Computed values

Within r2SCAN+rVV10, a Si atom (in C3H9Si; bonded to 3 C, and to N of the surface) of reacted SiMe3Cl (split into C3H9Si (on Al and N) and Cl (on Al)) on clean AlN(10-10) (adsorbate coverage of 1.08 per nm²) (remark: other products may be lower) is found to have a shortest Si–C bond of 1.87 angstrom, a length of the longest silicon–carbon bond of 1.95 angstrom, a Si–N(surf) bond length of 1.78 angstrom and a z coordinate relative to the highest non-hydrogen atom of the slab without adsorbate of 1.9 angstrom.
Within r2SCAN+rVV10, a Si atom (in C2H6Si; bonded to 2 C, and to 3 Rh of the surface) of reacted SiMe3Cl (split into C2H6Si (on Rh), CH3 (on Rh) and Cl (on Rh)) on adsorbate-free Rh(111) (adsorbate coverage of 1.01 per nm²) (remark: other products may be lower) is found to have a shortest Si–C bond of 1.88 angstrom, a length of the longest silicon–carbon bond of 1.89 angstrom, a shortest Si–Rh bond length to the surface of 2.28 angstrom, a longest Si–Rh(surf) bond length of 2.91 angstrom and a z coordinate relative to the highest non-hydrogen atom of the slab without adsorbate of 2.0 angstrom.
Within r2SCAN+rVV10, a Si atom (in C3H9Si; bonded to 3 C, and to O of the surface) of the adsorbed product of the step O-H* + SiMe3(NMe2) → O-SiMe3* + HNMe2 on bixbyite-phase Y2O3(111) after hydroxylation, with 3.1 OH/nm² in bridging positions (adsorbate coverage of 0.52 per nm²) (remark: the product may have lower forms) is found to have a shortest Si–C bond of 1.87 angstrom, a length of the longest silicon–carbon bond of 1.89 angstrom, a Si–O(surf) bond length of 1.63 angstrom and a z coordinate relative to the highest non-hydrogen atom of the slab without adsorbate of 1.5 angstrom.
Within r2SCAN+rVV10, a Si atom (bonded to 4 C) of intact adsorbed SiMe4 on (2×2) phase of fcc-site O on Ir(111) at 1/4 ML coverage (adsorbate coverage of 0.98 per nm²) is found to have a shortest Si–C bond of 1.86 angstrom, a length of the longest silicon–carbon bond of 1.90 angstrom and a z coordinate relative to the highest non-hydrogen atom of the slab without adsorbate of 2.9 angstrom.
A Si atom (bonded to 3 C and Cl) of intact adsorbed SiMe3Cl on HfO2 (amorphous, 6.7 surface OH per nm²) (adsorbate coverage of 0.84 per nm²) was studied in r2SCAN+rVV10 (remark: one small patch, and a learned potential made the glass), where its shortest Si–C bond equals 1.85 angstrom, its length of the longest silicon–carbon bond equals 1.86 angstrom, its bond length d(Si-Cl) equals 2.12 angstrom and its z coordinate relative to the highest non-hydrogen atom of the slab without adsorbate equals 0.4 angstrom.
Within r2SCAN+rVV10, a Si atom (in C3H9Si; bonded to 3 C, and to Si of the surface) of reacted SiMe3F (split into C3H9Si (on Si) and F (on Si)) on clean Si(100)-p(2×2) with buckled dimers (adsorbate coverage of 0.85 per nm²) (remark: other products may be lower) is found to have a shortest Si–C bond of 1.87 angstrom, a length of the longest silicon–carbon bond of 1.88 angstrom, a silicon–silicon bond length to the surface of 2.35 angstrom and a z coordinate relative to the highest non-hydrogen atom of the slab without adsorbate of 1.9 angstrom.
A Si atom (in C4H12NSi; bonded to 2 C and N, and to O of the surface) of the adsorbed product of the step SiMe2(NMe2)2 → SiMe2(NMe2)* + NMe2* on bare α-Al2O3 (0001) substrate (adsorbate coverage of 0.73 per nm²) was studied in r2SCAN+rVV10 (remark: the product may have lower forms), where its shortest Si–C bond equals 1.84 angstrom, its length of the longest silicon–carbon bond equals 1.86 angstrom, its bond length d(Si-N) equals 1.87 angstrom, its Si–O(surf) bond length equals 1.70 angstrom and its z coordinate relative to the highest non-hydrogen atom of the slab without adsorbate equals 1.8 angstrom.
A Si atom (in C3H9Si; bonded to 3 C, and to 3 W of the surface) of reacted SiMe3Cl (split into C3H9Si (on W) and Cl (on W)) on adsorbate-free W(110) (adsorbate coverage of 0.88 per nm²) was studied in r2SCAN+rVV10 (remark: other products may be lower), where its shortest Si–C bond equals 1.90 angstrom, its length of the longest silicon–carbon bond equals 1.92 angstrom, its shortest Si–W bond length to the surface equals 2.63 angstrom, its longest Si–W(surf) bond length equals 2.75 angstrom and its z coordinate relative to the highest non-hydrogen atom of the slab without adsorbate equals 2.2 angstrom.